Al5ScN6 in P3m1, no. 156 by PET-MAD-S 1.6 (machine-learned potential) => average volume per atom 11.0 Å³/atom